Ga2Al4N3P3 in #156, neutral Cu in an interstitial position (Cu_i), 48-atom supercell / DFT-HSE06 / computed maximum gap around the Fermi energy 0.252 eV / computed gap between the highest occupied and lowest unoccupied levels 0.000 eV
Li3IrO4 in #2, Na-for-Li substitution (Na_Li) (site 1 of 2), on 1 of 18 sublattice sites / DFT-HSE06 / computed maximum gap around the Fermi energy 2.133 eV / computed gap between the highest occupied and lowest unoccupied levels 2.133 eV / net spin magnetisation per cell 0.000 μ_B / largest local spin magnetic moment μ_spin 0.991 μ_B
zinc-blende ZnO, Sn-for-Zn substitution (Sn_Zn), on 1 of 16 sublattice sites / SCAN0 / computed maximum gap around the Fermi energy 2.475 eV / computed gap between the highest occupied and lowest unoccupied levels 2.475 eV; vs expt.: undoped ZnO (zinc blende, F-43m): band gap = 3.27 eV
CuSeO4 in C2/c, Nb substituting for Se, 1 in 6 / DD-r2SCANH (remark: doubtful: the k-mesh, or the interpolation on it, may be too coarse) / computed maximum gap around the Fermi energy 3.421 eV / computed gap between the highest occupied and lowest unoccupied levels 0.717 eV
copper bismuthate in #130, Sb-for-Bi substitution (Sb_Bi), on 1 of 8 sublattice sites / DFT-r2SCAN (remark: not the ground state) / computed maximum gap around the Fermi energy 0.705 eV / computed gap between the highest occupied and lowest unoccupied levels 0.705 eV; vs expt.: undoped Bi2CuO4 (P4/ncc): band gap = 1.75 eV
LaTeO4F in #12, neutral O vacancy defect (Vac_O) (site 1 of 3), 28-atom supercell / PBE0 / computed maximum gap around the Fermi energy 5.005 eV / computed gap between the highest occupied and lowest unoccupied levels 5.005 eV
LiYF4 in I41/a, neutral Y-on-Li antisite, 24-atom cell / PBEsol0 / computed maximum gap around the Fermi energy 7.052 eV / computed gap between the highest occupied and lowest unoccupied levels 2.927 eV; vs expt.: undoped LiYF4 (I41/a): optical gap = 10.7 eV (single crystal, reflection spectra)
BaTiP2S8 in #147, As-for-P substitution (As_P), on 1 of 6 sublattice sites / DFT-HSE06 / computed maximum gap around the Fermi energy 1.485 eV / computed gap between the highest occupied and lowest unoccupied levels 1.485 eV